Q: What does PBE force theorem give for Sr2LaMn2O7 in I4mm (transition: Curie)?
A: The Curie–Weiss temperature from the magnetic force theorem is 106 K.

Task: estimate the PBEsol+DMFT at 600 K with J = 0.4 eV result for O'3-NaNiO2 in #12 (j: 0.4, double counting: following, kelvin: 600).
Answer: proportion of states on the magnetic ions at the poorer edge of the DMFT band gap, defined as 0 if the gap is absent or set by a broad band 56 %